Simulation summary

Crystal & Space group & Method & Result & expt. \\
\hline
Cu2CoMnS4 & I-4 & DFT-r2SCAN & largest atomic moment 3.53 μB; magnetisation 0.00 T; size of the spin polarisation at Fermi level 98 %; lead of parallel spins over the best other order -32 meV per magnetic atom & - \\
Mn₂TaVO₆ & R3, #146 & DFT-r2SCAN & volume 11.0 Å³ per atom & - \\
AlB2-type titanium diboride & - & DFT-r2SCAN & shear modulus 266 GPa; Young's modulus 596 GPa & shear modulus 263 GPa, Young's modulus 530 GPa (ceramic, 298 K, approximate, sonic velocity) \\
Ca₂Ti₅O₁₂ & P1̄, #2 & DFT-r2SCAN & density 4.11 g/cm³; cohesive energy 6.56 eV/atom & - \\